Simulation summary

A 2D sheet of TiSe2 (titanium diselenide) (in-plane strain: +1%, biaxial) was studied in PET-OMAD-S (machine-learned potential), where its strain energy per atom equals 1.441 meV atom⁻¹ and its mean in-plane stress (σxx + σyy)/2 (negative in compression) equals 0.657 N/m. Within LAK, Ag1 Al1 Au4 La2 (space group R-3m) (keeping the La2Au4AgPb lattice) is found to have an electronic DOS in a window of about ±0.2 eV centered on the Fermi energy of 0.517 states/eV per atom. kyanite (Al2SiO5) was studied in DFT-PBEsol, where its calculated bandgap equals 5.5 eV. Measurements on it find a band gap of 9.4 eV (kyanite, 300 K, normal-incidence specular reflectance). Nb1 O4 Zr1 (space group P-4m2) (-1% isotropic strain within the (110) plane) was studied in DFT-PBEsol, where its calculated bandgap equals 0.0 eV.